According to DFT (LDA), Hf4ZrTiN4O6 in Cm (remark: doubtful: it includes the strain energy of another functional's geometry) has an enthalpy of mixing ΔH_mix from the Amm2 end members Hf2TiN2O3 and Hf2ZrN2O3 of 4.398 meV atom⁻¹.